First-principles data

nitrogen adatom on a clean platinum (111) surface, coverage of 0.94 × 10¹⁴ cm⁻² by r2SCAN+rVV10 (remark: the program warned about an electronic state) → shortest N-Pt bond length between adsorbate and surface 1.93 angstrom